Calculated properties

r2SCAN run on Ga₆AuY (P4/mmm, tetragonal), palladium-on-gold substitution (PdAu), 1 in 4 finished: N(E) within ~0.4 eV of EF = 0.260 states/eV per atom
PBEsol run on Y₅As₃ (P6₃/mcm, hexagonal), scandium-on-yttrium substitution (ScY) (15-fold site), 1 in 20 finished: N(E) within ~0.4 eV of EF = 0.714 states/eV per atom
r2SCAN+SOC run on Pd11SiIn4 (C2), far pair finished: N(E) within ~0.4 eV of EF = 0.373 states/eV per atom
HSE06 run on YCo4Ni8 (C2/m), neutral Co vacancy, 26-atom cell finished: N(E) within ~0.4 eV of EF = 0.286 states/eV per atom, spin polarization ratio near the Fermi energy = -15.31 %, net μ_spin per cell = 25.18 Bohr magnetons, largest single-site spin moment (m_max) = 2.193 Bohr magnetons
LDA run on CuAgPS₄ (I4̄, tetragonal), neutral vacancy on the silver sublattice (VAg), 35-atom cell finished: N(E) within ~0.4 eV of EF = 0.590 states/eV per atom
LDA run on Zn₂Ir₃ (R3̄m, rhombohedral), mercury-on-zinc substitution (HgZn), 1 in 14 finished: N(E) within ~0.4 eV of EF = 0.727 states/eV per atom
r2SCAN run on Al₆Ag (R3̄m, rhombohedral), lithium-on-silver substitution (LiAg), 1 in 4 finished: N(E) within ~0.4 eV of EF = 0.319 states/eV per atom
HSEsol run on 6H-FeBaO₃ (P6₃/mmc, hexagonal), lead-on-iron substitution (PbFe) (site 2 of 2), 1 in 6 (remark: doubtful: the cell isn't fully relaxed) finished: N(E) within ~0.4 eV of EF = 0.000 states/eV per atom, net μ_spin per cell = 18 Bohr magnetons, largest single-site spin moment (m_max) = 3.980 Bohr magnetons
r2SCAN run on palladium silicide (P31m, trigonal), rhodium-on-palladium substitution (RhPd) (4-fold site), 1 in 18 finished: N(E) within ~0.4 eV of EF = 0.256 states/eV per atom
MS-PBEl run on Hf3AuN (Pm-3m) finished: N(E) within ~0.4 eV of EF = 0.530 states/eV per atom
HISS run on Nb₄BSi (P4/mcc, tetragonal) finished: N(E) within ~0.4 eV of EF = 0.333 states/eV per atom
HSE06 run on ZnCuY (P31m, trigonal), lithium-on-zinc substitution (LiZn), 1 in 9 finished: N(E) within ~0.4 eV of EF = 0.588 states/eV per atom